1. amorphous InGaZnO4 of low density (5.53 g/cm³), Ga atom (bonded to 4 O at 1.81 to 1.86 Å) (the 3rd highest in coupling of 3 such), defect-free, quenched sample 1: HSE06 on r2SCAN geometries (remark: such values missed their lab check; a learned potential made the glass) ⁷¹Ga C_Q 10.6 MHz